Computed values

Br3Cl3Cs2Sn (space group Fmm2, No. 42) by DFT-PBEsol => static dielectric constant ε_0 6.7
PtSiTi (space group F-43m, No. 216) by DFT-r2SCAN (remark: doubtful) => static dielectric constant ε_0 21.6
rock-salt SrTe (space group Fm-3m) by DFT-PBEsol => static dielectric constant ε_0 11.6
La2LuO6Y (space group P3m1, No. 156) by DFT-PBEsol => static dielectric constant ε_0 21.6
zirconium molybdate (space group P-3m1, No. 164) by PBE+D3(BJ) => static dielectric constant ε_0 12.3
Cs2TeBr3Cl3 (space group Fmm2) by DFT-PBEsol => static dielectric constant ε_0 8.2
Ca3MgF8 (space group Immm) by DFT-PBE => static dielectric constant ε_0 6.8
Hf2S4Se2Zr (space group C2/m, No. 12) by PBE+D3(BJ) (remark: doubtful) => static dielectric constant ε_0 36.2